formula; symmetry; case; functional; remark; magnetization M [μ_B/atom]
Ni₂PtCoW₂; P4mm, tetragonal; -; HLE17; -; 0.30
CrCs₄Se₄; I4̄2m, tetragonal; -; optB88-vdW; -; 0.22
V₂Sr₃Se₇; I4/mmm, tetragonal; -; GAM; -; 0.19
MnCs₂F₅; P4/mmm, tetragonal; -; LDA+U; not the ground state; 0.50
Ti₃Se₄; C2/m, monoclinic; at 6 GPa; hybrid DFT (HSE06); doubtful: a missing or small moment may come from starting with too little spin, or none; 0.00
ScCrO4; I41/amd; started as I41/amd; MS-B86bl; -; 0.17
C₁₀H₁₀FeN₄O₁₀; P1̄, triclinic; at 3 GPa; B3LYP; -; 0.11
AlIn₂TiO₆; R3, rhombohedral; -; LAK; -; 0.09